Calculated properties

formula	case	method	remark	standard Gibbs free energy change at 25 °C [kJ/mol]
aqueous conversion of [Au(C2H5NO2)(OH)(H2O)2]²⁺ (square planar, singlet, ligand bound by 1 amine N, protonated at carboxyl O) to [Au(C2H5NO2)(OH)(H2O)]²⁺ (square planar, singlet, ligand bound by 1 amine N and 1 carboxyl O, protonated at carboxyl O)	balanced by liquid water; ligand, in any protonation state: glycinate	ωB97M-V/SMD//B3LYP-D4 with no outer waters	not checked against measurements	-0.7
the aqueous conversion of [Cu(C2H2O2S)(H2O)2]⁻ (distorted T-shaped, singlet, ligand bound by 1 thiol S) to [Cu(C2H2O2S)(H2O)]⁻ (T-shaped, singlet, ligand bound by 1 carboxyl O and 1 thiol S)	balanced by liquid water; ligand, in any protonation state: thioglycolate	r2SCAN-D4/SMD//B3LYP-D4 with no outer waters	not checked against measurements	-6.4